At the GGA-PBEsol level, neutral V_{Zn} in CaZn2P2 [P-3m1, #164] (30-atom cell, from the pure elements) shows an energy of formation of 2.18 eV.
According to PET-OMat-S+D3(BJ) (machine-learned potential), Na_{Li} in LiBaSb [P63/mmc, #194] (1 in 8) has a ΔE_sub of 0.49 eV.
According to HSE06, Ir4PtCu [Amm2] has a calculated band-gap energy of 0.00 eV.
At the GGA-PBEsol level, As_{Ge} in HfTi9Ge6 [P312, #149] (1 in 12) shows a near-Fermi-level density of states (DOS, window half-width ≈ 0.4 eV) of 0.763 states/eV per atom.